First-principles data

glassy InGaZnO₄, In atom (bonded to 5 O; to 6 O without the defect; 3.76 Å from the defect) at interstitial H (charge +1; as a hydroxyl; nearest metals Ga at 2.4 Å, In at 2.6 Å, Ga at 2.8 Å, Ga at 2.9 Å and Zn at 3.0 Å) by HSE06 on r2SCAN geometries (remark: such values missed their lab check, which had only other elements; a learned potential made the glass; includes a lasting rearrangement of the glass) → ¹¹⁵In quadrupolar coupling constant C_Q 156 MHz